DFT results

Compound  Symmetry  System  Method  Remark  Result
VTi2Si2Ge(100) surface  Cmmm  10.6 Å film  optPBE-vdW  -  density of states within about 0.2 eV of the Fermi level 0.673 states/eV per atom
Cu2SiSe3(100) surface  Cmc21  17.2 Å film  HSE06 hybrid DFT  -  ionization potential 5.50 eV
Zr6AuBi2  P31m  -  SG4  -  density of states within about 0.4 eV of the Fermi level 0.752 states/eV per atom
PtCaP  P-6m2  -  DFT (PBEsol)  -  density of states within about 0.2 eV of the Fermi level 0.393 states/eV per atom; mean Fermi velocity 7.048 10⁵ m/s
BaPdGe  P213  (001) surface, 13.5 Å film  WC  -  density of states within about 0.2 eV of the Fermi level 0.497 states/eV per atom
Y6P5As(010) surface  C2/m  17.9 Å film  DFT-LDA  doubtful: it includes the strain energy of another functional's geometry  surface energy 1.77 J/m2
α-W  -  substitutional Pt, 1 in 32  DFT (PBEsol)  doubtful  substitution energy 0.89 eV
GaIn5As3Sb3  Pmm2  substitutional Si on the In site (site 5 of 5), 1 in 10  BEEF-vdW  -  computed gap between filled and empty levels 0.000 eV